* freestanding HfO₂ membrane with (111) faces and 10 cation layers, derived from the polar oIII polymorph (Pca2_1), polar axis c, with 4 H2O taken up on each face and 1 × (H⁺ taken off on the positive face and H⁺ added on the negative face) per 45 Å² cell: one-shot HSE06 on r2SCAN+rVV10 orbitals and geometries (remark: not checked against measurements; some molecules are loosely bound and turn easily; sensitive to the arrangement of H; the k-mesh can miss a band edge) ionization potential (IP) on the positive-polarization side 6.94 eV, ionisation potential at the negatively polarised face 5.61 eV